Simulation summary

PBE gives ordered InGa$_{0.5}$Al$_{0.5}$O$_{3}$ in #8 an average electron effective mass of 0.22 m0.

PBEsol predicts that ordered InGaMg$_{0.5}$Cd$_{0.5}$O$_{4}$ in #8 has an average electron effective mass of 0.20 m0.

LDA predicts that CGe$_{2}$O$_{2}$ in #119 (remark: doubtful: differences from other cells or methods may come from unequal k-meshes, smearings or other settings) has an average electron effective mass of 0.26 m0.

PBEsol predicts that ordered LiTa$_{0.5}$Nb$_{0.5}$O$_{3}$ in #5 has an average electron effective mass of 1.67 m0.

GLLB-SC predicts that S$_{2}$W in #194 has an average electron effective mass of 0.52 m0.

PBEsol gives Mg2GeSnN4 in Pc an average electron effective mass of 0.20 m0.

PBEsol gives Cs2MnH3F3 in Fmm2 an average electron effective mass of 2.12 m0.

r2SCAN+D3(BJ)-ATM predicts that ordered Na$_{0.75}$Li$_{0.25}$H in #221 has an average electron effective mass of 0.63 m0.